DFT results

r²SCAN predicts that a neutral Ta interstitial in AlTa (P6<sub>3</sub>/mmc, no. 194) (36-atom supercell, Ta-rich conditions) (remark: doubtful) has a defect formation energy of 3.87 eV.
r2SCAN+SOC gives a neutral In interstitial in In5Ga3As5Sb3 (Cm) (48-atom cell, from the pure elements) (remark: doubtful: it includes the strain energy of another functional's geometry) a defect formation energy of 2.17 eV.
PET-MAD-S 1.6+D3(BJ) (machine-learned potential) gives a neutral Ag interstitial in GaAg<sub>2</sub>ScS<sub>4</sub> (I-4, no. 82) (32-atom simulation cell, with respect to the elemental phases) a defect formation energy of 1.04 eV.
r²SCAN gives a neutral vacancy on the Y sublattice (next to 4 Bi and 2 Sb) in Y<sub>4</sub>SbBi<sub>3</sub> (P2/c, no. 13) (32-atom simulation cell, with respect to the elemental phases) a defect formation energy of 4.63 eV.
PET-OMat-S (machine-learned potential) gives a neutral Se interstitial in ZrYPSe (R3m, no. 160) (28-atom simulation cell, with respect to the elemental phases) a defect formation energy of 2.49 eV.
r²SCAN gives a neutral vacancy on the Au sublattice in AuNi<sub>3</sub>La<sub>2</sub>As<sub>4</sub> (P-4m2, no. 115) (40-atom simulation cell, with respect to the elemental phases) a defect formation energy of -0.28 eV.
GGA-PBEsol gives neutral antisite Sn on the Pt sublattice (site 2 of 3) in Sn<sub>3</sub>Pt<sub>4</sub>MgCa<sub>2</sub> (P-4m2, no. 115) (30-atom simulation cell, with respect to the elemental phases) a defect formation energy of 1.16 eV.
r²SCAN predicts that a neutral Pd-on-Te antisite (next to 1 Pd, 2 Pt and 1 Se) in PtPdTe2Se2 (Pc) (24-atom cell, from the pure elements) (remark: doubtful) has a defect formation energy of 0.48 eV.
MACE-MPA-0 (machine-learned potential) predicts that a neutral vacancy on the Pt sublattice (site 4 of 4) in NiPt<sub>9</sub>Mg<sub>2</sub> (P4/mmm, no. 123) (48-atom simulation cell, with respect to the elemental phases) has a defect formation energy of 1.55 eV.
TM predicts that a neutral Re interstitial in ReAcMgO<sub>6</sub> (P312, no. 149) (27-atom simulation cell, with respect to the elemental phases) (remark: doubtful: it includes the strain energy of another functional's geometry) has a defect formation energy of 1.82 eV.
AM05 gives a neutral La interstitial in Zn<sub>2</sub>Pt<sub>3</sub>La<sub>2</sub> (P2<sub>1</sub>/m, no. 11) (28-atom simulation cell, with respect to the elemental phases) (remark: doubtful: it includes the strain energy of another functional's geometry) a defect formation energy of 2.99 eV.
r2SCAN+SOC gives a neutral vacancy on the S sublattice (next to 4 Zn) in Zn<sub>3</sub>CdMg<sub>2</sub>S<sub>6</sub> (Cm, no. 8) (24-atom simulation cell, with respect to the elemental phases) a defect formation energy of 4.28 eV.
r²SCAN predicts that a neutral Ba vacancy in BaNi2Cu3 (Cmcm) (24-atom cell, from the pure elements) has a defect formation energy of 2.51 eV.
vdW-DF-cx gives a neutral vacancy on the Y sublattice in GaYSe<sub>2</sub> (R-3m, no. 166) (28-atom simulation cell, with respect to the elemental phases) (remark: doubtful: it includes the strain energy of another functional's geometry) a defect formation energy of 6.56 eV.
rev-vdW-DF2 gives a neutral vacancy on the Al sublattice (site 6 of 9) in Al<sub>3</sub>NiPt (P3m1, no. 156) (45-atom simulation cell, with respect to the elemental phases) (remark: doubtful: it includes the strain energy of another functional's geometry) a defect formation energy of 2.53 eV.
r²SCAN predicts that neutral antisite Sn on the Cl sublattice in rubidium tin trichloride (R-3, no. 148) (30-atom simulation cell, with respect to the elemental phases) has a defect formation energy of 4.55 eV.
HSE gives a neutral H interstitial defect in Ga<sub>2</sub>CuTe<sub>4</sub> (I-42m, no. 121) (35-atom simulation cell, with respect to the elemental phases) (remark: doubtful: it includes the strain energy of another functional's geometry) a defect formation energy of 0.26 eV.
MACE-MPA-0 (machine-learned potential) gives a neutral vacancy on the As sublattice (site 3 of 5) in Al<sub>6</sub>GaP<sub>2</sub>As<sub>5</sub> (R3m, no. 160) (42-atom simulation cell, with respect to the elemental phases) a defect formation energy of 3.33 eV.
rVV10 predicts that a neutral vacancy on the Cl sublattice in Y<sub>2</sub>GeCl<sub>2</sub> (R-3m, no. 166) (35-atom simulation cell, with respect to the elemental phases) has a defect formation energy of 4.44 eV.
GGA-PBEsol gives a neutral Ge vacancy (site 2 of 2) in 4H-GeC (P63mc) (32-atom cell, C-rich) a defect formation energy of 7.14 eV.
GGA-PBEsol gives neutral antisite Ni on the Co sublattice (site 2 of 2) in NiCo<sub>2</sub>W (I-4m2, no. 119) (36-atom simulation cell, with respect to the elemental phases) a defect formation energy of -0.12 eV.
GGA-PBEsol gives a neutral W vacancy in MgZn2WO6 (R3) (40-atom cell, from the pure elements) a defect formation energy of 16.93 eV.
HSE predicts that neutral antisite Ti on the In sublattice in SnInTi<sub>4</sub>C<sub>2</sub> (P-6m2, no. 187) (32-atom simulation cell, with respect to the elemental phases) (remark: doubtful: it includes the strain energy of another functional's geometry) has a defect formation energy of 1.41 eV.
LDA gives a neutral vacancy on the Ca sublattice in PdCa<sub>2</sub>H<sub>4</sub> (I4/mmm, no. 139) (35-atom simulation cell, with respect to the elemental phases) (remark: doubtful: it includes the strain energy of another functional's geometry) a defect formation energy of 6.21 eV.